Computed values

Q: What does HSE06 give for InNi$_4$Sb (C2/m)?
A: The compression modulus is 153 GPa.

Task: estimate the AM05 result for In$_2$BP$_3$ (I-4m2).
Answer: hole effective mass (harmonic mean over directions) 0.171 m0

Q: What does rVV10 give for WMo3SSe7 (P3m1) (at 4.5 GPa)?
A: The theoretical E$_g$ (direct) is 0.901 eV.

Task: estimate the GGA-PBEsol result for Pd$_2$Pt$_2$Co (I4mm) (remark: without LO-TO splitting).
Answer: highest optical phonon frequency at Γ 251 cm⁻¹

Task: estimate the HSE06 result for SnSrO$_3$ (C2/m).
Answer: Sn–neighbour distance averaged over the 6 closest atoms 2.089 Å

Q: What does LDA give for Ga$_3$Al$_2$P$_3$Se$_3$ (Pm)?
A: The atomic volume is 21.7 Å3/atom.

Q: What does PET-OMAD-S (machine-learned potential) give for TiMo2GaC2 (P63/mmc)?
A: The atomic volume is 11.8 Å3/atom.

Q: What does MACE-MPA-0 (machine-learned potential) give for FeInB$_2$O$_6$ (R-3) (remark: not the ground state)?
A: The Hill shear modulus is 74.73 GPa, the modulus of elasticity (Hill average) is 192.6 GPa, the c$_{11}$ is 319.7 GPa, the c$_{12}$ is 125.2 GPa, the c$_{13}$ is 90.24 GPa and the c$_{33}$ is 182.7 GPa.